amorphous ZrF4, reaction Zr(acac)4* → Zr vacancy + Zr(acac)4(g) at a top Zr atom (originally bonded to 6 F), 1.39 nm² cell
functional: r²SCAN+rVV10
remark: not checked against measurements; a state may be metastable; crowded by its periodic images; one site of one small amorphous model
desorption energy of the etch product: 2.56 eV

fluorinated (-111)-oriented slab of monoclinic HfO2 with 18.3 × 10¹⁴ fluorine atoms per cm², reaction Hf(SCH3)3* + F* → Hf vacancy + HfF(SCH3)3(g) at a top Hf atom (originally bonded to 6 F; already out on the surface, 6.3 Å from its lattice site), restructured surface, 1.31 nm² supercell
functional: r²SCAN+rVV10
remark: not checked against measurements; includes a rearrangement of the surface; the surface has many rebuilt forms, and lower ones may exist; the surface is metastable, as it has a lower form
desorption energy of the etch product: 3.64 eV

six-coordinate site of α-AlF3(01-12), reaction AlI2* + F* → Al vacancy + AlFI2(g) at a top Al atom (originally bonded to 6 F), surface area of 1.92 nm² per cell
functional: rev-vdW-DF2//r²SCAN+rVV10
remark: not checked against measurements; a state may be metastable
desorption energy of the etch product: 3.90 eV

HfF4(100), reaction Hf(OiPr)4* → Hf vacancy + Hf(OiPr)4(g) at a top Hf atom (originally bonded to 6 F), 1.52 nm² cell
functional: RPBE//r²SCAN+rVV10
remark: not checked against measurements; a state may be metastable
desorption energy of the etch product: 0.48 eV